How well do first-principles methods describe Na2SnF6 (P42/mnm)?

Lattice constant a
- calculated, r2SCAN: 5.023 Å
- expt.: 5.053 Å (trirutile)
- expt.: 5.06 Å (trirutile)

Lattice constant c
- calculated, r2SCAN: 10.05 Å
- expt.: 10.122 Å (trirutile)
- expt.: 10.11 Å (trirutile)